Computed values

When a N$_{\mathrm{Ga}}$ center in wurtzite gallium nitride in P6$_{3}$mc, #186 (charge -2, spin 1, about C1 symmetry, nucleus: Ga with 4 N at 1.91 to 1.93 Å, 2.69 Å from the atom with the most spin) is calculated with DD-PBE0 on HSE06 geometries (remark: the state is in doubt; the ground state is unsure), the ⁶⁹Ga quadrupolar coupling constant C$_{Q}$ is 19.1 MHz and the spin density integrated over the atom's Voronoi cell is 0.046 electrons.

When an Au$_{\mathrm{Ga}}$ center in β-gallium oxide (charge -1, spin 1/2, on the Ga site with 6 O at a mean 2.00 Å, about C1 symmetry, nucleus: Ga with 4 O at 1.80 to 1.86 Å, 3.38 Å from the atom with the most spin) is calculated with PBEsol on HSE06 geometries, the ⁶⁹Ga quadrupolar coupling constant C$_{Q}$ is 20.9 MHz and the spin density integrated over the atom's Voronoi cell is 0.005 electrons.